Simulation summary

formula, space group, system, functional, optical reflectance for 589 nm light [%], refractive index at 589 nm, extinction coefficient at 589 nm, refractive index at 193 nm, extinction coefficient at 193 nm
orthorhombic Ti₄Ag₃Co, C222, -, r²SCAN, 57.65, 3.038, 3.520, 1.447, 2.033
2H-SiC, P6₃mc, "H substituting for Si, 1 out of 24", GGA-PBEsol, 20.60, 2.619, 0.312, 3.746, 2.401